Simulation summary

compound, symmetry, system, functional, remark, formation enthalpy [eV per atom]
In₄AuY₅, "P4/mmm, #123", -, AM05, doubtful: it includes the strain energy of another functional's geometry, -0.59
NbMo₃Se₈, "P-6m2, #187", -, rev-vdW-DF2, -, -0.72
Ti4Ag3Au5, I4mm, I4mm order with 40% unlike pairs, DFT-r2SCAN, -, -0.22
Ni₃Co₃NbTa, "Amm2, #38", -, DFT-PBEsol, -, -0.31
Ga₂Ni₂Sr, "P4/nmm, #129", -, OFR2, doubtful: it includes the strain energy of another functional's geometry, -0.40
Al₂IrMn₂B₂, "Cmmm, #65", -, DFT-r2SCAN, doubtful: it includes the strain energy of another functional's geometry, -0.55
AlGa₃N₃Sb, "Pm, #6", -, optPBE-vdW, doubtful: it includes the strain energy of another functional's geometry, -0.35
V4MoSi3, I4/mcm, -, SevenNet-l3i5 (machine-learned potential), -, -0.51
HgInCsSe₂, "Cmme, #67", -, MACE-MPA-0 (machine-learned potential), -, -0.43
K₃SeO₄F, "I4/mcm, #140", -, SevenNet-l3i5 (machine-learned potential), -, -1.72
ScBiSn₂Se₅, "Cmc2₁, #36", -, PET-OMAD-S (machine-learned potential), -, -0.68
Mg₄Pb₂SSe₅, "P3m1, #156", -, DFT-HSE06, -, -1.07